Simulation summary

r2SCAN on r2SCAN+rVV10 geometries run on amorphous SiO₂ surface with F at an areal density of 4.1 atoms/nm², C atom (in C4H12HfO4; bonded to 3 H and O; C-O 1.45 Å) of reacted Hf(OMe)4 (split into C3H9HfO3 (on O) and CH3O (on Si)), surface concentration Γ = 0.69 nm⁻² (remark: one small patch, and a learned potential made the glass; the surface is metastable, as it has a lower form; other products may be lower) finished: atoms-in-molecules (AIM) charge on C in the ground state = 0.40 e, q_Bader(C) with the core hole (hole charge included) = -0.62 e, number of electrons gained by the adsorbate on core-hole formation from Bader analysis, which overestimates the charge transfer = 0.12
r2SCAN on r2SCAN+rVV10 geometries run on adsorbate-free Ru (0001) facet, C atom (in C4H4S; bonded to H and C, and to 3 Ru of the surface) of reacted thiophene (rearranged), surface concentration Γ = 0.99 nm⁻² (remark: other products may be lower) finished: atoms-in-molecules (AIM) charge on C in the ground state = -0.41 e, q_Bader(C) with the core hole (hole charge included) = -1.12 e, number of electrons gained by the adsorbate on core-hole formation from Bader analysis, which overestimates the charge transfer = 1.02